Simulation summary

| Compound | Space group | Case | Functional | Remark | Result |
|---|---|---|---|---|---|
| zinc-blende AlAs | F-43m, No. 216 | P in an interstitial position (P_i), charge state -1, free-carrier scattering neglected, defect concentration 1 × 10²⁰ cm⁻³ | r2SCAN + T-matrix and Boltzmann transport | this method missed its lab check on dopants that give free carriers; the defect's scattering is probably a little low | mean phonon-defect scattering rate from the force-constant change alone (0.5 THz) 0.059 ns⁻¹; mean phonon-defect scattering rate from the force-constant change alone (1 THz) 1.2 ns⁻¹; mean phonon-defect scattering rate from the force-constant change alone (1.5 THz) 9.6 ns⁻¹; mean phonon-defect scattering rate from the force-constant change alone (2 THz) 63 ns⁻¹; mean phonon-defect scattering rate from the force-constant change alone (3 THz) 84 ns⁻¹; mean phonon-defect scattering rate from the force-constant change alone (4 THz) 71 ns⁻¹ |
| rhombohedral GaInZnO4 | R3m, No. 160 | F in an interstitial position (F_i), ordered host, 1×10²⁰ defects per cm³ in charge state -1, excluding free-carrier scattering | HSE06 (partly with r2SCAN force constants) + T-matrix and Boltzmann transport | the same calculation in r2SCAN missed its lab check on dopants that give free carriers; the defect's scattering is probably a little low; the real, disordered material conducts heat much less well | mean phonon-defect scattering rate from the force-constant change alone (1 THz) 0.42 ns⁻¹; mean phonon-defect scattering rate from the force-constant change alone (1.5 THz) 2.3 ns⁻¹; mean phonon-defect scattering rate from the force-constant change alone (2 THz) 9.3 ns⁻¹ |